Simulation summary

| crystal | symmetry | method | static k value |
|---|---|---|---|
| Sm2Cu(SO4)2(TeO3)2 | #2 | r2SCAN and HSE06 | 8.9 |